Computed values

* junction between LaGa0.75Sc0.25O3 and K0.5Ag0.5Nb0.75Sb0.25O3 on a (001) LaGaO3 substrate: a dielectric-dependent hybrid + spin-orbit coupling (remark: this method failed a lab check: barrier for electrons) electron barrier from the first layer into the second -3.43 eV
* ZnSe/AlAs on Ge(110): HSE06 + spin-orbit coupling (remark: this method failed a lab check: barrier for electrons) electron barrier from the first layer into the second 0.175 eV
* junction between In0.3125Ga0.6875P and Al0.0625Ga0.9375As on a (001) Al0.25Ga0.75As substrate: HSE06 + spin-orbit coupling electron barrier from the first layer into the second -0.220 eV, hole barrier from the first layer into the second -0.359 eV, calculated first layer's gap 1.95 eV, calculated second layer's gap 1.37 eV
* Si/Si0.25Ge0.71875Sn0.03125 on Si0.75Ge0.25(001): HSE06 + spin-orbit coupling electron barrier from the first layer into the second 0.398 eV, hole barrier from the first layer into the second -0.741 eV, calculated first layer's gap 0.961 eV, calculated second layer's gap 0.617 eV
* junction between Zn0.375Cd0.625Se and Hg0.4375Zn0.25Cd0.1875Mg0.125Se on a (001) InP substrate: HSE06 + spin-orbit coupling electron barrier from the first layer into the second -0.482 eV, hole barrier from the first layer into the second -0.196 eV, calculated first layer's gap 1.62 eV, calculated second layer's gap 0.940 eV
* junction between Mg0.125Cd0.125Zn0.75O and Mg0.25Cd0.125Zn0.625O on a (10−10) ZnO substrate: HSE06 + spin-orbit coupling electron barrier from the first layer into the second 0.125 eV, calculated first layer's gap 2.42 eV, calculated second layer's gap 2.72 eV
* junction between In0.6875Al0.3125Sb and In0.625Ga0.375Sb on a (001) In0.9375Al0.0625Sb substrate: HSE06 + spin-orbit coupling (remark: a layer has next to no gap) electron barrier from the first layer into the second -0.428 eV, hole barrier from the first layer into the second -0.159 eV, calculated first layer's gap 0.489 eV, calculated second layer's gap -0.0970 eV
* In0.4375Al0.125Ga0.4375P/In0.5Ga0.5P on GaAs(001): HSE06 + spin-orbit coupling electron barrier from the first layer into the second -0.141 eV, hole barrier from the first layer into the second -0.0478 eV, calculated first layer's gap 2.13 eV, calculated second layer's gap 1.94 eV
* junction between Al0.625Ga0.375As and Al0.25Ga0.75As on a (001) AlAs substrate: HSE06 + spin-orbit coupling electron barrier from the first layer into the second -0.141 eV, hole barrier from the first layer into the second -0.223 eV, calculated first layer's gap 1.96 eV, calculated second layer's gap 1.60 eV
* Al0.1875Ga0.8125As/In0.0625Al0.3125Ga0.625P on In0.375Ga0.625P(001): HSE06 + spin-orbit coupling electron barrier from the first layer into the second -0.136 eV, hole barrier from the first layer into the second 0.488 eV, calculated first layer's gap 1.58 eV, calculated second layer's gap 1.93 eV
* junction between GaAs and Al0.8125Ga0.1875As0.875Sb0.125 on a (001) GaAs substrate: HSE06 + spin-orbit coupling electron barrier from the first layer into the second 0.115 eV, hole barrier from the first layer into the second 0.204 eV, calculated first layer's gap 1.30 eV, calculated second layer's gap 1.62 eV
* junction between In0.1875Al0.125Ga0.6875As and Al0.5Ga0.5As0.8125Sb0.1875 on a (001) GaAs substrate: HSE06 + spin-orbit coupling electron barrier from the first layer into the second 0.350 eV, hole barrier from the first layer into the second -0.0210 eV, calculated first layer's gap 1.23 eV, calculated second layer's gap 1.56 eV
* junction between Zn0.4375Cd0.5625Se and Cd0.25Mg0.75S0.875Se0.125 on a (001) InP substrate: HSE06 + spin-orbit coupling electron barrier from the first layer into the second 0.741 eV, hole barrier from the first layer into the second 0.957 eV, calculated first layer's gap 1.68 eV, calculated second layer's gap 3.38 eV
* junction between In0.6875Al0.3125As0.75P0.25 and In0.375Al0.25Ga0.375As on a (001) InP substrate: HSE06 + spin-orbit coupling electron barrier from the first layer into the second -0.101 eV, hole barrier from the first layer into the second -0.138 eV, calculated first layer's gap 1.24 eV, calculated second layer's gap 0.997 eV
* junction between InAs0.75P0.25 and InAs0.375P0.625 on a (001) InAs0.75P0.25 substrate: HSE06 + spin-orbit coupling electron barrier from the first layer into the second 0.162 eV, hole barrier from the first layer into the second 0.114 eV, calculated first layer's gap 0.544 eV, calculated second layer's gap 0.820 eV
* junction between Al0.125Ga0.875As0.25P0.75 and GaAs0.5625P0.4375 on a (001) GaAs substrate: HSE06 + spin-orbit coupling electron barrier from the first layer into the second 0.136 eV, hole barrier from the first layer into the second -0.152 eV, calculated first layer's gap 1.69 eV, calculated second layer's gap 1.67 eV
* junction between Zn0.75Cd0.25S and Zn0.25Cd0.75S on a (001) Zn0.5Cd0.5S substrate: HSE06 + spin-orbit coupling electron barrier from the first layer into the second -0.530 eV, hole barrier from the first layer into the second 0.0372 eV, calculated first layer's gap 2.77 eV, calculated second layer's gap 2.28 eV
* In0.3125Al0.375Ga0.3125As/In0.8125Ga0.1875As0.1875P0.8125 on InP(001): HSE06 + spin-orbit coupling electron barrier from the first layer into the second -0.160 eV, hole barrier from the first layer into the second 0.170 eV, calculated first layer's gap 1.18 eV, calculated second layer's gap 1.19 eV
* junction between ZnSe and Zn0.375Cd0.625S on a (110) GaAs substrate: HSE06 + spin-orbit coupling electron barrier from the first layer into the second -0.451 eV, hole barrier from the first layer into the second 0.576 eV, calculated first layer's gap 2.32 eV, calculated second layer's gap 2.44 eV
* junction between Ge and GaAs0.9375Sb0.0625 on a (110) GaAs substrate: HSE06 + spin-orbit coupling (remark: this method failed a lab check: barrier for electrons) electron barrier from the first layer into the second -0.0283 eV
* AlAs/GaAs on GaAs0.5P0.5(110): HSE06 + spin-orbit coupling electron barrier from the first layer into the second 0.319 eV, hole barrier from the first layer into the second -0.581 eV, calculated first layer's gap 1.70 eV, calculated second layer's gap 1.43 eV; vs expt.: the interface of GaAs with AlAs: conduction band offset 0.29 eV (AlAs's edge is the higher, 300 K), valence band offset 0.5 eV (GaAs's edge is the higher)
* K0.5Ag0.5Ta0.5Nb0.5O3/K0.5Ag0.5NbO3 on K0.5Ag0.5Ta0.5Nb0.5O3(001): a dielectric-dependent hybrid + spin-orbit coupling (remark: this method failed a lab check: barrier for electrons) electron barrier from the first layer into the second -0.299 eV
* Zn0.5625Mg0.4375S0.6875Se0.3125/Ge on Ge(110): HSE06 + spin-orbit coupling (remark: this method failed a lab check: barrier for electrons) electron barrier from the first layer into the second -0.145 eV
* junction between In0.5Ga0.5Sb and In0.375Al0.625As0.375Sb0.625 on a (001) GaSb substrate: HSE06 + spin-orbit coupling electron barrier from the first layer into the second 0.280 eV, hole barrier from the first layer into the second 0.585 eV, calculated first layer's gap 0.328 eV, calculated second layer's gap 1.19 eV